Simulation summary

Crystal & Space group & System & Functional & Remark & Result \\
\hline
AlSc & Pm$\bar{3}$m & free-standing [100] nanowire (d = 0.76 nm), 8 atoms per repeat, as Al4Sc4 & PBEsol on rescaled r²SCAN geometries & not checked against measurements & excess energy over the bulk crystal (0 K) 1.040 eV/atom; excess energy per nominal surface area (0 K) 1.68 J/m² \\
initially clean Rh(111) after adsorption of 16.1 Br atoms per nm² & - & removal of one surface atom as RhBr2(g), 0.75 nm² cell & RPBE//r²SCAN+rVV10 & not checked against measurements; a rebuilt layer, which a real surface needn't reach; an upper bound; r2SCAN+rVV10's magnetism here may be an artefact & removal energy (at the easiest site found, with any ligands taken from the surface) 1.54 eV \\
In-Ga-O in the amorphous phase (In:Ga at. ratio 2:1) & - & In atom (bonded to 6 O at 2.07 to 2.32 Å), defect-free, quenched sample 7 & HSE06 on r²SCAN geometries & such values missed their lab check, which had only other elements; a learned potential made the glass & quadrupole coupling C_Q of ¹¹⁵In 234 MHz \\
Fe_6 cluster on the clean W-terminated WC(0001) surface & - & lowest heaped or upright form & r²SCAN+rVV10 & its magnetic state differs between methods & shortest Fe-Fe distance within the cluster 2.27 Å; shortest distance to a surface W atom 2.41 Å; net Bader charge on the cluster -0.35 e; net Hirshfeld spin moment on the cluster 17.5 μB; adhesion energy against the free cluster frozen in this shape (positive if bound) 14.71 eV \\
otherwise adsorbate-free Si(001) 2×1 surface with one P atom in the subsurface directly under the adsorption site & - & reaction SiH2Cl* → SiH2* + Cl* (decomposition of an adsorbed fragment; the group's Cl moves to a surface Si atom that is three or more bonds from its site, and its Si atom bonds to a surface Si atom that is two bonds from its site) at the two atoms of one dimer (Si-SiH2Cl and Si-Cl), 2.36 nm² cell & r²SCAN+rVV10 & this method missed its lab check on barriers; the reference surface relaxed to a lower form & activation barrier (from the start of the path) 0.22 eV; reverse barrier 1.15 eV \\
amorphous indium gallium zinc oxide with an atomic ratio of In:Ga:Zn = 4:1:1 & - & O atom (neighbours In at 2.04 Å (which has 4 O), In at 2.07 Å (5 O), In at 2.15 Å (5 O); 2.82 Å from the defect) at interstitial H (charge -1; as H on metal; nearest metals Zn at 1.7 Å, In at 1.8 Å, Ga at 2.8 Å, In at 3.3 Å and In at 3.4 Å) & HSE06 on r²SCAN geometries & such values missed their lab check; a learned potential made the glass; usually not the lowest form at this charge & quadrupole coupling C_Q of ¹⁷O 5.50 MHz; field-gradient asymmetry η 0.42 \\
amorphous indium gallium zinc oxide with an atomic ratio of In:Ga:Zn = 2:3:1 & - & O atom (neighbours Ga at 1.89 Å (which has 4 O), Zn at 2.02 Å (4 O), Zn at 2.04 Å (4 O), In at 2.13 Å (5 O); 2.64 Å from the defect) at an O vacancy (charge +2; the missing O was bonded to 2 In and 2 Ga; nearest metals Ga at 2.2 Å, In at 2.4 Å, In at 2.5 Å, Ga at 3.0 Å and Ga at 3.3 Å), 1 eV broadening, energy scale calibrated to ZnO's measured peak & r²SCAN with a full core hole & such values missed their lab check; a learned potential made the glass & onset of the O K-edge absorption (where the cross-section reaches 0.25 Mb) 532.45 eV; centroid of the O K-edge absorption (over 528 to 548 eV) 538.47 eV; peak energy of the O K-edge absorption (1st of 2 peaks) 535.9 eV; peak energy of the O K-edge absorption (2nd of 2 peaks) 544.0 eV \\
substitutional Cl on the O site in amorphous Ga-Zn-O (Ga:Zn = 1:2) & - & mean over sites, Fermi level at the conduction band minimum, against ½Cl2 and ½O2 & HSE06 (relaxed in HSE06) & a learned potential made the glass; not checked against measurements & formation energy (charge +1) 1.95 eV \\
diamond(100)-2×1 with two H per surface dimer, one on each atom & - & etch step (*C)2(*CH)CH + OH(g) → (*C)2(*CH)C• + H2O(g) (OH• taking H), 1.01 nm² cell & HSE06-D3(BJ)//r²SCAN+rVV10 with a ωB97M-V cluster correction & not checked against measurements & adsorption energy before reaction (negative if bound) -0.13 eV; reaction energy (from the separated reactants to the separated products) -0.55 eV; reaction energy (from the separated reactants to the adsorbed products, before desorption) -0.84 eV; desorption energy of the gaseous product 0.29 eV \\
a Si dangling bond (backed by three Si) near the interface of SiO2 on Si0.75Ge0.25(001) strained to Si & - & 0.8 Å into the Si0.75Ge0.25 from interface 2, total charge 0, reaction: Si-F → bare Si + F in a nearby bond & HISS & one path at one site in one model; the bonds that change differ from those named; not checked against measurements & forward barrier 2.80 eV \\
Pt(CH$_{3}$O)(CH$_{3}$)(CO)$_{2}$···CH$_{3}$OH precursor complex on the gas-phase protolysis pathway to Pt(CH$_{3}$O)$_{2}$(CO)$_{2}$ + CH$_{4}$ & - & singlet & ωB97X-D3(BJ) & - & entropy at 298 K and 1 bar relative to the separated reactants -144.3 J/(mol K); total Hirshfeld charge on the first reactant's atoms 0.10 e \\
WO(CH$_{3}$O)$_{3}$Cl···CH$_{3}$OH precursor complex on the gas-phase protolysis pathway to WO(CH$_{3}$O)$_{4}$ + HCl & - & singlet & ωB97X-D3(BJ) & - & entropy at 298 K and 1 bar relative to the separated reactants -173.8 J/(mol K); total Hirshfeld charge on the first reactant's atoms -0.16 e \\
p(2×2) asymmetric-dimer reconstruction of clean Ge(100) & - & C atom (in C2H5; bonded to 3 H and C; one of 2 alike) of the adsorbed product of the step ZnEt* → Zn* + Et* (earlier: ZnEt2 dissociates at its bond to Et), coverage 0.78 per nm² & r²SCAN on r²SCAN+rVV10 geometries & the product may have lower forms & Bader charge of C (ground state) -0.04 e; Bader charge of C (with the core hole, counting its charge) -1.09 e; adsorbate's gain of Bader electrons with the core hole (which overstates the charge transfer) 0.23 \\
In-Ga-O in the amorphous phase (In:Ga at. ratio 1:5) & - & O atom (bonded to 2 In and 1 Ga at 1.88 to 2.09 Å), defect-free, quenched sample 3 & HSE06 on r²SCAN geometries & such values missed their lab check; a learned potential made the glass & quadrupole coupling C_Q of ¹⁷O 6.42 MHz \\
polar orthorhombic Hf$_{0.5}$Zr$_{0.5}$O$_{2}$ doped with 3.12% Sr (cation-site basis) with both compensating (1.56%) and uncompensated (1.56%) vacancies on the O sites & - & stress-free, one quasi-random Zr16Hf15SrO62 cell, uniform polarization reversal with oxygen crossing the cation planes, through Pbcm & r²SCAN+rVV10 & - & mean travel of the anions relative to the cations 0.710 Å; effective charge of an anion over its travel -2.02 e \\
Si$_{2}$V & P6$_{2}$22 & nitrogen diffusing interstitially & RPBE on rescaled r²SCAN geometries & not checked against measurements; by separate channels that join only at a higher energy & migration barrier for diffusion within the (001) plane (without zero-point energy) 0.60 eV; migration barrier for diffusion within the (001) plane (with zero-point energy from r2SCAN) 0.56 eV \\
a single Zr adatom on Hf(0001) & - & - & RPBE & the same calculation in r2SCAN+rVV10 missed its lab check on barriers; the slab's magnetism may be an artefact & hopping diffusion barrier in the easiest direction 0.059 eV \\
β-Si$_{3}$N$_{4}$(0001) with 6.0 NH$_{2}$/nm² and 6.0 NH/nm² & - & band of the antisymmetric N-H stretch of NH2 bonded to Hf (the higher in wavenumber of 2 such; one mode per cell) at the reacting site after the step N-H* + N-Hf(NH2)3* → (N)2Hf(NH2)2* + NH3 (earlier: HfCl4 binds at N-H and loses Cl as HCl, then NH3 replaces the grafted group's Cl with NH2, releasing HCl (three times)), 1.5 nm² cell & rev-vdW-DF2 & not checked against measurements; the product may have lower forms & infrared intensity (per cell, field normal to the surface) 0.3 km/mol \\
gaseous HfCl4(thf) & - & name: tetrachloro(tetrahydrofuran)hafnium & binary-encounter-Bethe (BEB) theory on G0W0 levels//ωB97X-D3(BJ) & not checked against measurements & total electron-impact ionization cross section at 12 eV 0.358 Å²; total electron-impact ionization cross section at 15 eV 3.99 Å²; total electron-impact ionization cross section at 20 eV 10.9 Å²; total electron-impact ionization cross section at 30 eV 20.6 Å²; total electron-impact ionization cross section at 50 eV 28.3 Å²; total electron-impact ionization cross section at 70 eV 29.8 Å² \\
hydroxylated α-cristobalite SiO$_{2}$(101) (single silanols, 4.9 OH/nm²) & - & band of the bend of OH bonded to Hf and Si (mixed with the Si-O stretch of O bonded to Hf and Si; 2 modes per cell) at the reacting site after the step O-HfBr3* + NH3 → O-HfBr2(NH2)* + HBr (earlier: HfBr4 binds at O-H and loses Br as HBr), 1.6 nm² cell & PBEsol & not checked against measurements; another conformer than in r2SCAN+rVV10; the product may have lower forms; rough, from few k-points & infrared intensity (per cell, summed over both in-plane directions) 420 km/mol \\
F in-diffusion at C49-TiSi$_{2}$(021) with Si termination & - & axes a < c < b, 1.2 F atoms/nm², from its most stable site on the surface to that up to 2.37 Å deep & rev-vdW-DF2 & not checked against measurements; the real surface would probably be partly covered by its own adatoms & overall barrier (without zero-point energy) 3.21 eV; zero-point correction to the barrier -0.01 eV; rate prefactor (300 °C) 3.4e+12 s⁻¹ \\
Ga-Zn-O in the amorphous phase (Ga:Zn at. ratio 2:1) & - & O atom (bonded to 2 Ga; 1.44 Å from the defect) at interstitial H (charge +1; as a hydroxyl; nearest metals Ga at 2.2 Å, Ga at 2.4 Å, Ga at 2.6 Å, Ga at 3.1 Å and Zn at 3.3 Å) & HSE06 on r²SCAN geometries & such values missed their lab check; a learned potential made the glass & quadrupole coupling C_Q of ¹⁷O 5.54 MHz \\
hydroxylated m-HfO$_{2}$(001) with 7.6 bridging OH/nm² & - & loss peak (mostly the O-H stretch of hydrogen-bonded OH bonded to two Hf; the 3rd highest in wavenumber of 3 such) in the infrared difference spectrum (after less before, reacting groups only, field normal to the surface, 20 cm-1 line width) of the step O-H* + (O)2HfCl2* → (O)3HfCl* + HCl (earlier: HfCl4 binds at O-H and loses Cl as HCl, then the grafted group loses Cl as HCl to another O-H; one surface proton had also moved), 1.1 nm² cell & r²SCAN+rVV10 & such values missed their lab check in r2SCAN+rVV10; the product may have lower forms & harmonic wavenumber 3028 cm-1 \\
reaction Sc(Me-amd)Cp2* → ScCp2* + Me-amd* on Al/Sc-terminated Al3Sc(111) precovered with 2.0 (Cp) per nm² & - & 2.03 nm² cell, Me-amd: N,N'-dimethylacetamidinate & r²SCAN+rVV10//rev-vdW-DF2 & the same calculation in rev-vdW-DF2 missed its lab check on clean surfaces' barriers; the barrier may be too high, as the path starts above the reactants' lowest state; the layer rearranges into a higher form than its reference, and a lower one may exist; DFT didn't follow the whole path; the clean surface's value is doubtful; it binds differently on the clean surface & energy of the transition state less that on the clean surface, both relative to the gas 2.75 eV \\
tetragonal rutile O$_{2}$Sn & - & complex formed by a nitrogen-on-oxygen substitution and a fluorine-on-oxygen substitution, charge 0, C2v symmetry, local vibrational mode: the 3rd highest of 3, in a phonon gap & r2SCAN & its lab check passed, but had no case like this & harmonic wavenumber 426 cm-1 \\
In-Ga-O in the amorphous phase (In:Ga at. ratio 1:1) & - & In atom (neighbours O at 2.01, 2.06, 2.09, 2.27 and 2.54 Å; nearest metal Ga at 3.30 Å; 3.92 Å from the defect) at an O vacancy with one H 3.2 Å away (charge 0; as H on metal; the missing O was bonded to 1 In and 2 Ga; the metals nearest to the vacant site are In at 1.6 Å, Ga at 2.0 Å, Ga at 2.7 Å, Ga at 3.5 Å and In at 3.7 Å) & LAK on r²SCAN geometries & not checked against measurements; a learned potential made the glass; the isotropic part lacks core polarization; this form is never the stable one in HSE06 & isotropic ¹¹⁵In hyperfine coupling 52.4 MHz; principal ¹¹⁵In hyperfine value (smallest in size) 50.1 MHz; principal ¹¹⁵In hyperfine value (middle in size) 50.4 MHz; principal ¹¹⁵In hyperfine value (largest in size) 56.8 MHz \\
amorphous indium gallium zinc oxide with an atomic ratio of In:Ga:Zn = 5:1:6 & - & In atom (neighbours O at 2.04, 2.14, 2.15 and 2.23 Å; H at 1.81 Å; nearest metal Zn at 3.10 Å; 1.81 Å from the defect) at an O vacancy holding one H (charge -1; as H on metal; the missing O was bonded to 3 In and 1 Ga; nearest metals In at 2.2 Å, In at 2.6 Å, Ga at 2.7 Å, In at 2.8 Å and In at 3.3 Å) & r2SCAN & not checked against measurements; a learned potential made the glass; it may ionize in a larger cell; metals trap two of the electrons, and in HSE06 such forms are almost never as stable as charge +1; without the cell's charged background, about 0.2 eV higher per unit of positive charge; with the core hole its sign may differ & initial-state In 1s binding-energy shift (relative to its element's mean in the defect-free film) -0.08 eV; initial-state In 1s binding-energy shift (relative to the same atom without the defect) 0.28 eV \\
Si(OEt)4 adsorbed on a free monolayer of WSe2 & - & coverage 0.66 per nm², intact & HSE06-D3//r²SCAN+rVV10 & not checked against measurements & adsorption energy (negative if bound) -1.08 eV \\
gaseous GaCl2(dmp) & - & name: dichloro(3-dimethylaminopropyl)gallium & G0W0@ωB97X-D3(BJ)//ωB97X-D3(BJ) & not checked against measurements & binding energy of occupied level 26 (counted from the highest, with levels of like energy grouped) 29.9 eV \\
Ru2Al3 & I4/mmm & Au on Ru's site & optB86b-vdW on r²SCAN geometries & not checked against measurements & solution energy (against bulk Au and bulk Ru) 0.62 eV \\
Rh(CH2CHCH2) adsorbed on Al/Rh-terminated RhAl(110) precovered with 11.9 Al per nm² & - & 1.01 nm² cell & optB88-vdW//rev-vdW-DF2 & the same calculation in rev-vdW-DF2 missed its lab check on clean surfaces; it binds differently on the clean surface & change in adsorption energy from the clean surface (positive if weaker) -2.17 eV \\
sphalerite-structure GaN:(Ca,Nb) with 25 at.% Ca and 12.5 at.% Nb relative to all cations & - & stress-free, one quasi-random Ga30Ca12Nb6N48 cell & PBEsol & not checked against measurements & lattice constant a 4.714 Å \\